DFT results

K2MnP2S7 in No. 2 / HSE06 / theoretical least direct gap 1.23 eV
KAg3ZrS4 in P-43m / HSE06 / theoretical least direct gap 3.10 eV / theoretical band gap with spin-orbit coupling 2.38 eV